Computed values

## ordered Si0.5Ge0.5O2 (Cmmm, no. 65)
HSE06@PBE results
computed energy gap: 5.04 eV

## C5Si7 (P3m1, no. 156), at 6 GPa
PBE+D3(BJ) results
remark: doubtful: the k-mesh, or the interpolation on it, may be too coarse
mean density of states in a window of roughly ±0.4 eV centred on E_F: 0.214 states/eV per atom

## HfSiO4 (C2, no. 5)
GGA-PBEsol results
a-axis lattice constant: 5.843 Å
lattice constant b: 10.12 Å
unit-cell edge length c: 9.469 Å
D_calc: 3.210 g/cm3
average nearest-neighbor distance ⟨d_NN⟩: 1.707 Å
lattice parameter β (conventional cell): 90.00 deg
experiment: HfSiO4 (tetragonal, I41/amd): density = 7 g/cm³ (298 K)

## LiInI4 (P-3m1, no. 164)
PBE+D3(BJ) results
computed energy gap: 0.00 eV